compound	space group	theory	theoretical band gap [eV]
In3GaN2SbAs	Cm	PBEsol	0.00